Calculated properties

r²SCAN+rVV10 run on a 6-atom Cu cluster on bare IrO2(110), lowest flat-lying form (remark: the thin slab distorts) finished: shortest Cu-Cu distance within the cluster = 2.40 Å, shortest distance to a surface O atom = 1.94 Å, net Bader charge on the cluster = 2.34 e, net Hirshfeld spin moment on the cluster = 0.0 μB, adhesion energy against the free cluster frozen in this shape (positive if bound) = 14.42 eV